First-principles data

## ordered YSi0.75Ge1.25 (#5)
PET-OMAD-S (machine-learned potential) results
bulk modulus: 79 GPa